Simulation summary

At the DFT (r2SCAN) level, the Frank partial at the edge of an interstitial-type faulted loop in AlAs (space group F$\bar{4}$3m, #216) (Burgers vector 1/3⟨111⟩, line along ⟨110⟩, fault plane (111), lowest core structure found, dipole array with cores 19 Å apart) (remark: not checked against measurements; the cell has little or no gap, so it may not be converged) shows a shortest Al-As bond length at the As core of 2.36 Å, a maximum Al–As bond length at the As core of 2.66 Å, a smallest As-As bond distance at the As core of 2.45 Å and a maximum As–As bond length at the As core of 2.52 Å.